GGA-PBEsol gives Cu substituting for Mn (Cu_Mn) (3-fold site) in iseite (Mn2Mo3O8) (1-in-4 replacement) (remark: not the ground state; doubtful: this method may have relaxed the cell to another structure than the given one) a density of states within about 0.4 eV of the Fermi level of 0.294 states/eV per atom, a spin polarisation near the Fermi level of 39.18 %, a net spin moment of the cell of 14 μB and a largest spin moment on one atom of 4.217 μB.

PW91 gives B substituting for C in Zr2CSn MAX phase in P63/mmc (1 in 8) a density of states within about 0.4 eV of the Fermi level of 0.384 states/eV per atom.

GGA-PBEsol gives Co2Ni3Al5 in Cmmm a density of states within about 0.4 eV of the Fermi level of 0.501 states/eV per atom.

DFT-LDA predicts that a neutral In monovacancy (V_In) (4-fold site) in trigonal In2AlNSb2 in P3m1, no. 156 (calculated in a cell of 24 atoms) has a density of states within about 0.4 eV of the Fermi level of 0.310 states/eV per atom.

PW91 gives Mo substituting for Ti (Mo_Ti) in rhombohedral TiNbH4 in R-3m, no. 166 (1-in-4 replacement) a density of states within about 0.4 eV of the Fermi level of 0.370 states/eV per atom.

WC gives Al substituting for Ge (4-fold site) in Ge2Si3C3Sn2 in P3m1 (16.7% Al) a density of states within about 0.4 eV of the Fermi level of 0.116 states/eV per atom.

GGA-PBE gives Ga substituting for Sn (Ga_Sn) (site 1 of 2) in triclinic Sn2Si3C2Ge3 in P1, no. 1 (1-in-6 replacement) a density of states within about 0.4 eV of the Fermi level of 0.114 states/eV per atom.

PBE+D3(BJ) predicts that monoclinic MoReS4 in C2/m, no. 12 has a density of states within about 0.4 eV of the Fermi level of 0.410 states/eV per atom.

GGA-PBEsol predicts that tetragonal Fe2CoNi in P4/mmm, no. 123 has a density of states within about 0.4 eV of the Fermi level of 1.088 states/eV per atom, a spin polarisation near the Fermi level of -28.13 %, a shear modulus (Hill average) of 72.16 GPa, a Young's modulus (Hill average) of 190.9 GPa, an elastic constant C11 of 214.8 GPa and an elastic constant C12 of 132.9 GPa.

r²SCAN gives a neutral S antisite on the Mo site (S_Mo) in hexagonal TaMoS4 in P-6m2, no. 187 (calculated in a cell of 24 atoms) a density of states within about 0.4 eV of the Fermi level of 0.430 states/eV per atom.

r2SCAN+rVV10 gives the neutral H interstitial (H_i) in 6R-tantalum disulfide in R3m, no. 160 (calculated in a cell of 24 atoms) a density of states within about 0.4 eV of the Fermi level of 0.412 states/eV per atom.

r²SCAN predicts that La substituting for K (La_K) in orthorhombic KHg2 in Imma, no. 74 (1-in-8 replacement) has a density of states within about 0.4 eV of the Fermi level of 0.559 states/eV per atom.

DFT-LDA predicts that the neutral N interstitial (N_i) in orthorhombic TiSi (titanium monosilicide) in Cmmm, no. 65 (calculated in a cell of 32 atoms) has a density of states within about 0.4 eV of the Fermi level of 0.598 states/eV per atom.

rev-vdW-DF2 predicts that Al substituting for Sn (Al_Sn) in trigonal SnGeSe4 in P-3m1, no. 164 (1-in-4 replacement) has a density of states within about 0.4 eV of the Fermi level of 0.456 states/eV per atom.

WC predicts that Cd substituting for Al (next to 6 Al, 2 Ir and 6 Pt) in IrPt2NiAl4 in Pmm2 (6.25% Cd) has a density of states within about 0.4 eV of the Fermi level of 0.358 states/eV per atom.

r²SCAN gives B substituting for N (site 4 of 4) in WMo7N8 in P-6m2 (12.5% B) (remark: doubtful: the average over energy may be far from the value at the Fermi level itself, and can even change the other way) a density of states within about 0.4 eV of the Fermi level of 0.348 states/eV per atom.

r²SCAN predicts that Hf2Ge in I4/mcm (under -2% of biaxial strain in the (001) plane) has a density of states within about 0.4 eV of the Fermi level of 0.426 states/eV per atom.

r²SCAN gives a neutral N interstitial in HfZrH4 in C2/m (24-atom cell) a density of states within about 0.4 eV of the Fermi level of 0.260 states/eV per atom.

r²SCAN gives Y substituting for Zr (Y_Zr) in rhombohedral HfZrC2 in R-3m, no. 166 (+1% biaxial strain in the (0001) plane (cubic {111}), 1 in 8 substituted) a density of states within about 0.4 eV of the Fermi level of 0.151 states/eV per atom.

DFT-LDA gives a neutral Ge vacancy (next to 2 Ge, 3 Si and 5 W) in WGeSi in Fmm2 (27-atom cell) a density of states within about 0.4 eV of the Fermi level of 0.355 states/eV per atom.

GGA-PBEsol predicts that Ti substituting for W in W2C in P-31m (5.56% Ti) has a density of states within about 0.4 eV of the Fermi level of 0.506 states/eV per atom.

GGA-PBEsol gives Zn3PbSn2As5P in I212121 a density of states within about 0.4 eV of the Fermi level of 0.073 states/eV per atom.

DFT-LDA predicts that the (010) facet of orthorhombic nickel germanide in Pnma, no. 62 (3.5 Å thick) has a density of states within about 0.4 eV of the Fermi level of 0.688 states/eV per atom.

optB88-vdW gives Ag4Cu4ZnCd3 in Pmm2 a density of states within about 0.4 eV of the Fermi level of 0.331 states/eV per atom.